| Crystal | Case | Method | Remark | Reflected He kinetic energy [eV] | Scattered He energy normalized to its incident energy [%] | θ_out of reflected He w.r.t. the surface normal [°] | Scattering angle θ of reflected helium (from the direction of incidence) [°] |
|---|---|---|---|---|---|---|---|
| bare W(100) surface | one impact of a neutral 15 eV He atom, incident along the normal, on a line that passes 0.19 Å from W 1.5 Å below the top and 0.21 Å from W 4.7 Å below the top, slab at 0 K | r²SCAN molecular dynamics | not checked against measurements; one trajectory, not a mean | 13.89 | 92.6 | 27 | 153 |